crystal	space group	functional	elastic Debye temperature [K]
Ag1 As2 Ba2 Cu1	Amm2	PET-MAD-S 1.6 (machine-learned potential)	198.2
K1 Sb1 Sr1	P63/mmc	DFT (PBEsol)	212.9
Ca1 La1 Ni8 Sr2	R3m	SevenNet-0 (machine-learned potential)	245.2
ordered GaP0.5As0.5	Pmc21	r2SCAN meta-GGA	393.5
BaGaF5	C2/c	SevenNet-l3i5 (machine-learned potential)	259.0
Cu1 Hf3 Te2 Ti3	P-62m	PET-OMAD-S (machine-learned potential)	289.0
Pd1 Ti5	P2/m	r2SCAN meta-GGA	336.1
Au2 La1 Li1 Zn2	C2/m	r2SCAN meta-GGA	183.4
Co8 Ni4 Pd1 Pt3	P3m1	EAM (force field)	319.2
Cd5SeTe4	I-4m2	DFT (PBEsol)	164.1
Fe2 Ge1 Mn1	F-43m	DFT (PBEsol)	504.9
S1 Se1 Te1 Y2	Imm2	DFT (PBEsol)	239.1
Al1 Pt5	C2/m	DFT (PBEsol)	276.5
Ag3GaAl2	Pmmn	DFT (PBEsol)	286.5
Sr8ZnAg	Cmmm	HSE06 hybrid DFT	149.3
C1 Si5 Sn2	Cm	PET-OMAD-S (machine-learned potential)	410.4